First-principles data

Task: estimate the HSE06 result for a (010)-oriented film of CaPtGa$_2$ (thickness ~10 Å, Sr replacing the outermost Ca atoms).
Answer: calculated band gap 0.00 eV